DFT results

Within PBEsol on r²SCAN geometries, a recoiling Si atom in SiGe (space group F-43m) (bonded to 4 Ge, 144-atom cell at 0 K, kicked along [-1 0.15 0.55], 46° from pointing at a bonded neighbour, on a line that passes 1.1 Å from the Ge atom 4.5 Å ahead, one trajectory after a recoil of 29.7 eV) (remark: not checked against measurements) is found to have a stored energy of the relaxed damage of 2.48 eV.
Within r²SCAN, a primary knock-on arsenic atom in ordered In<sub>0.5</sub>Ga<sub>0.5</sub>As (CuAu-ordered zinc blende, struck atom bonded to 2 Ga and 2 In, 144-atom supercell at 0 K, kick about 3° off [1-1-1] and 66° off the nearest bond, aimed 2.3 Å wide of the As atom 3.7 Å ahead, single trajectory following a 10.9 eV recoil) (remark: not checked against measurements) is found to have a stored energy of the relaxed damage of 6.05 eV.
Within RPBE on r²SCAN geometries, a primary knock-on magnesium atom in MgO (space group No. 225) (one 74 eV recoil event along [-1 -0.88 -0.23] in a 184-atom cell at 0 K, 6-fold coordinated by O, launched 42° from the vector to a bonded neighbour, initial line of flight passing 0.6 Å from the Mg atom 2.9 Å ahead) (remark: not checked against measurements; may depend on the cell's size, as an interstitial ended nearer an image of its vacancy) is found to have a stored energy of the relaxed damage of 10.30 eV.
Within RPBE on r²SCAN geometries, a primary knock-on gallium atom in GaN (space group No. 186) (wurtzite, coordinated by 4 N, 192-atom supercell at 0 K, recoil direction about 3° from [000-1] and 69° from the direction to a bonded neighbor, impact parameter 0.2 Å with the N atom 3.2 Å ahead, single trajectory at a recoil energy of 51.4 eV) (remark: not checked against measurements) is found to have a stored energy of the relaxed damage of 6.00 eV.
A primary knock-on molybdenum atom in MoS<sub>2</sub> (2H, PKA with 6 S neighbours, 150 atoms, T = 0 K, r2SCAN+rVV10 lattice, direction [-1 0.5 0.5 0.29], 24° from the closest bond vector, passing 1.0 Å from the S atom 2.2 Å ahead, one run with E<sub>PKA</sub> = 20.6 eV) was studied in HSE06 on r²SCAN geometries (remark: not checked against measurements; run without spin, though a magnetic state lies lower), where its stored energy of the relaxed damage equals 9.38 eV.
A primary knock-on gallium atom in GaSb (space group No. 216) (primary knock-on atom with 4 bonds to Sb, given 15.7 eV of kinetic energy along [-1 -0.72 0.65], 11° from head-on with a bonded neighbor, aimed 0.5 Å wide of the Sb atom 2.6 Å ahead, one 144-atom simulation at 0 K) was studied in r²SCAN (remark: not checked against measurements), where its stored energy of the relaxed damage equals 5.91 eV.
Within r²SCAN molecular dynamics, a primary knock-on nitrogen atom in BN (hexagonal BN structure, bonded to 3 B, 192-atom cell at 0 K, at r2SCAN+rVV10's lattice, kicked about 3° off [11-20], 33° from pointing at a bonded neighbour, on a line that passes 0.1 Å from the N atom 2.5 Å ahead) (remark: not checked against measurements) is found to have a stored energy of the relaxed damage for a recoil energy of 32.6 eV of 10.15 eV and a stored energy of the relaxed damage for a recoil energy of 35.7 eV of 10.13 eV.
Within PBEsol on r²SCAN geometries, a primary knock-on nitrogen atom in N<sub>2</sub>OSi<sub>2</sub> (sinoite (c < b < a), bonded to 3 Si, 200-atom model, 0 K, kick ~3° from a bond line, into that neighbour, 3° from aiming at a bonded neighbour, 167° off c, trajectory line 0.1 Å from the Si atom 1.7 Å ahead, 74 eV knock-on, one trajectory) (remark: not checked against measurements) is found to have a stored energy of the relaxed damage of 8.60 eV.